First-principles data

crystal, space group, system, theory, remark, E_surf [J m⁻²], experimental value
monoclinic In3AlGaN2As3(010) surface, "Cm, No. 8", 7.8-Å-thick slab, r²SCAN, doubtful: it includes the strain energy of another functional's geometry, 0.5, -
monoclinic CoPtGeSi(100) surface, "P21, No. 4", 8.9-Å-thick slab, GGA-PBE, -, 0.6, -
β-NaFeO2-type zinc germanium nitride(010) surface, -, 9.6-Å-thick slab, GGA-PBE, doubtful: it includes the strain energy of another functional's geometry, 1.6, -
CoCuSn2, P-3m1, "(10-10) surface, 3.4 Å film", GGA-PBEsol, -, 1.2, -
CoNi, Pmmn, "(001) surface, 4.3 Å film", MACE-MPA-0 (machine-learned potential), -, 3.0, -
beta-silicon nitride(0001) surface, -, 7.3-Å-thick slab, RPBE+D3(BJ), doubtful: it includes the strain energy of another functional's geometry, 3.4, Si3N4 (phase not stated): mean surface energy = 1.8 J/m² (clean powder)
TiPtSi2, Pmn21, "(100) surface, 5.3 Å film", GGA-PBE, doubtful: it includes the strain energy of another functional's geometry, 1.8, -
L21-TiNi2Al(110) surface, -, 6.3-Å-thick slab, EAM (force field), -, 1.4, -